1. Bi2Au5F21 (P-1): HSE06 theoretical lowest direct bandgap 3.63 eV, theoretical fundamental gap including spin–orbit effects 3.47 eV, theoretical E<sub>g</sub>^dir (with SOC) 3.49 eV
2. MgNbMoO<sub>6</sub> (P4<sub>2</sub>nm): HSE06 theoretical lowest direct bandgap 1.91 eV
3. Cs<sub>2</sub>MnSnS<sub>4</sub> (Fddd): HSE06 theoretical lowest direct bandgap 3.16 eV, theoretical fundamental gap including spin–orbit effects 3.16 eV
4. Rb<sub>3</sub>Ce<sub>2</sub>BiTe<sub>6</sub> (C2/m): r²SCAN+rVV10 theoretical lowest direct bandgap 0.98 eV, theoretical fundamental gap including spin–orbit effects 0.82 eV
5. K<sub>2</sub>ThCl<sub>8</sub> (C2/m): HSE06 theoretical lowest direct bandgap 4.42 eV, theoretical fundamental gap including spin–orbit effects 4.42 eV, theoretical E<sub>g</sub>^dir (with SOC) 4.42 eV
6. C<sub>8</sub>H<sub>12</sub>N<sub>2</sub>O<sub>3</sub> (P2<sub>1</sub>): r²SCAN+rVV10 theoretical lowest direct bandgap 4.99 eV
7. InTaF6 (P1): r2SCAN theoretical lowest direct bandgap 4.11 eV, theoretical fundamental gap including spin–orbit effects 3.96 eV
8. C<sub>11</sub>H<sub>6</sub>F<sub>5</sub>NO<sub>2</sub> (P-1): HSE06 theoretical lowest direct bandgap 3.54 eV, theoretical fundamental gap including spin–orbit effects 3.54 eV
9. monoclinic Pb3(PO4)2 (C2/c): HSE06 theoretical lowest direct bandgap 5.00 eV, theoretical fundamental gap including spin–orbit effects 4.41 eV, theoretical E<sub>g</sub>^dir (with SOC) 4.58 eV
10. Cu2Al2TeS3 (C2): HSE06 theoretical lowest direct bandgap 2.38 eV, theoretical fundamental gap including spin–orbit effects 2.35 eV, theoretical E<sub>g</sub>^dir (with SOC) 2.35 eV
11. RbCuMgTe<sub>2</sub> (Cmme): HSE06 theoretical lowest direct bandgap 3.11 eV, theoretical fundamental gap including spin–orbit effects 2.82 eV, theoretical E<sub>g</sub>^dir (with SOC) 2.98 eV
12. AgNiF<sub>4</sub> (P2<sub>1</sub>/c): r²SCAN+U theoretical lowest direct bandgap 0.83 eV